First-principles data

Formula & Space group & Theory & Result \\
\hline
orthorhombic SrAg$_{3}$Au & Cmcm, #63 & r2SCAN meta-GGA & optical dielectric constant (real part, 633 nm) -9.0; imaginary part of the dielectric function at 633 nm 12 \\
NbV2Pt9 & P4/mmm & r2SCAN meta-GGA & absolute local spin moment on V including SOC 1.85 μB; total spin mag. moment incl. SO coupling 3.60 μB per formula unit \\
KTlGe2Cl6 & C2/c & r²SCAN+rVV10 & main component V$_{zz}$ of the EFG tensor at K -1.59 ×10²¹ V/m²; K quadrupolar asymmetry parameter η$_{Q}$ 0.95; magnitude of the K quadrupole coupling constant 2.32 MHz; K NQR frequency ν$_{NQR}$ (highest line) 1.33 MHz; main component V$_{zz}$ of the EFG tensor at Tl 3.84 ×10²¹ V/m²; Tl quadrupolar asymmetry parameter η$_{Q}$ 0.10 \\
MgZrZn2 & P4/mmm & r2SCAN meta-GGA & interband part of Im ε(ω) at a photon energy of 3 eV 11; interband part of Im ε(ω) at a photon energy of 5 eV 9.0 \\